Computed values

a Si vacancy near the interface of pseudomorphic Si0.5Ge0.5 on Si(001), 2.0 Å into the Si from interface 1, at a site bonded to 4 Si
functional: DFT-HSE06
remark: one site in one model
minimum Si–Si distance across the vacancy (q = -1): 2.73 Å
highest Hirshfeld atomic spin density, on Si, q = -1: 0.26 Bohr magnetons

oxygen vacancy (V_O) in the vicinity of the Si$_{4}$O$_{5}$N$_{2}$/Si(001) interface, d = 4.7 Å from interface 1 into a-Si$_{4}$O$_{5}$N$_{2}$, local coordination 2 × Si
functional: DFT-HSE06
remark: one site in one model; the defect moves or rebonds away from this site; its rebonding leaves an atom further out short of a bond
minimum Si–Si distance across the vacancy (q = +1): 4.60 Å